## ordered CsCuTe<sub>0.75</sub>Se<sub>0.25</sub> [Cm], -4.5% strain along the [100] axis, no transverse cell relaxation
hybrid DFT (HSE06) results
computed bandgap: 2.5 eV

## InGaZnO4 [R3m]
PET-MAD-S 1.6 (machine-learned potential) results
min. optical phonon freq. at Γ (imag. as negative): 90.57 cm⁻¹

## OsV<sub>2</sub> [P-3m1]
r²SCAN-L results
heat of formation: -0.4 eV/atom

## CrLi<sub>2</sub>O<sub>2</sub> [P-3m1]
r²SCAN+rVV10 results
remark: not the ground state
magnetization M: 0.6 μB/atom

## VSiGe [P3212]
hybrid DFT (HSE06) results
density of states N(E) averaged over approximately E<sub>F</sub> ± 0.4 eV: 0.338 states/eV per atom
Γ-point frequency of the computational cell's topmost phonon branch: 376.6 cm⁻¹
mixing energy relative to VGe<sub>2</sub> and VSi<sub>2</sub> in the P6222 structure: 31.20 meV atom⁻¹

## Ti2MoNi [P4/mmm]
DFT (r2SCAN) results
min. optical phonon freq. at Γ (imag. as negative): 108.4 cm⁻¹

## Heusler AlRu<sub>2</sub>Nb, uniaxial strain ε = +1.6% along [001]
DFT-PBEsol results
density of states N(E) averaged over approximately E<sub>F</sub> ± 0.2 eV: 0.080 states/eV per atom
energy relative to the unstrained structure: 3.746 meV atom⁻¹
uniaxial stress (tension positive): 5.203 GPa

## body-centered cubic Ta, uniaxial strain ε = +2.4% along [111]
DFT (r2SCAN) results
remark: doubtful: two programs disagree under PBEsol
resistivity ρ at 300 K: 16 μΩ cm
experiment: unstrained Ta (Im-3m): resistivity 12.4 μΩ cm (bulk)

## AlCuCoNb [F-43m]
DFT (r2SCAN) results
unit-cell parameter a: 5.968 angstrom
density: 7.574 g/cc
⟨d<sub>NN</sub>⟩: 2.584 angstrom

## Sn<sub>6</sub>AuNi<sub>5</sub> [R-3], under biaxial strain of -0.75% in the (0001) plane
hybrid DFT (HSE06) results
density of states N(E) averaged over approximately E<sub>F</sub> ± 0.4 eV: 0.365 states/eV per atom
energy relative to the unstrained structure: 0.963 meV atom⁻¹
half-trace of the in-plane stress tensor (compression negative): -1.162 GPa

## ScRbTe<sub>2</sub> [R-3m]
DFT (r2SCAN) results
min. optical phonon freq. at Γ (imag. as negative): 67.87 cm⁻¹
directionally averaged lattice thermal conductivity κ<sub>L</sub> at 300 K: 2.821 W/mK
κ<sub>L</sub> (⊥ c, 300 K): 3.086 W/mK
c-axis phonon thermal conductivity κ<sub>ph</sub> at T = 300 K: 2.292 W/mK
average κ<sub>L</sub> at 300 K (isotopically pure): 2.864 W/mK

## Rh<sub>9</sub>V<sub>2</sub>Ti [P-3m1]
PET-OMAD-S (machine-learned potential) results
min. optical phonon freq. at Γ (imag. as negative): 105.9 cm⁻¹